Calculated properties

PET-OMAD-S (machine-learned potential) predicts that a neutral vacant C site in TaScC₂ (space group P6₃/mmc) (pure-element reservoirs, 32-atom supercell) has a ΔEf of -0.03 eV.

PET-OMAD-S (machine-learned potential) gives a neutral Sn-on-Si antisite (site 1 of 4) in SnSi₄Ge₅ (space group Imm2) (pure-element reservoirs, 30-atom supercell) a ΔEf of 0.19 eV.

GGA-PBE gives a neutral vacant Pt site in MgAgAs-type PtTiGe (pure-element reservoirs, 24-atom supercell) a ΔEf of 3.15 eV.

AM05 gives a neutral Cu-on-Rh antisite (site 2 of 2) in Rh₂CuN₂Cl₂ (space group R3m) (pure-element reservoirs, 28-atom supercell) (remark: doubtful: it includes the strain energy of another functional's geometry) a ΔEf of 0.73 eV.

PBE+D3 predicts that a neutral As-on-Al antisite (next to 3 As and 1 Sb) in Al₂AsSb (space group R3m) (pure-element reservoirs, 28-atom supercell) (remark: doubtful: it includes the strain energy of another functional's geometry) has a ΔEf of 1.62 eV.

optB88-vdW predicts that a neutral Zr self-interstitial in SnTiZr₂N₄Cl₄ (space group Fmm2) (pure-element reservoirs, 36-atom supercell) (remark: doubtful: it includes the strain energy of another functional's geometry) has a ΔEf of -2.28 eV.

WC predicts that a neutral N-on-C antisite in Nb₃CN₂ (space group P6̄m2) (pure-element reservoirs, 24-atom supercell) (remark: doubtful: it includes the strain energy of another functional's geometry) has a ΔEf of -2.56 eV.

MACE-MPA-0 (machine-learned potential) gives a neutral Sb-on-Mg antisite (site 4 of 7) in SnMg₁₄Sb (space group Amm2) (pure-element reservoirs, 32-atom supercell) a ΔEf of -0.52 eV.